Formula  Space group  System  Functional  Result
MgTaNbO6  P-421m, tetragonal  -  MACE-MPA-0 (machine-learned potential)  frequency of the lowest Γ-point optical mode (negative values denote imaginary frequencies) -69.55 cm-1
TaWO5  Amm2, orthorhombic  -  PET-OMat-S (machine-learned potential)  frequency of the lowest Γ-point optical mode (negative values denote imaginary frequencies) 50.95 cm-1
Li2WO4  Fd-3m, cubic  biaxially strained by -2.4% in the (001) plane  PBEsol  frequency of the lowest Γ-point optical mode (negative values denote imaginary frequencies) 98.07 cm-1; ε∞ (isotropic average) 3.474
ZrO2  P42/nmc  +2.4% biaxial strain in the (001) plane  SevenNet-l3i5 (machine-learned potential)  frequency of the lowest Γ-point optical mode (negative values denote imaginary frequencies) -62.70 cm-1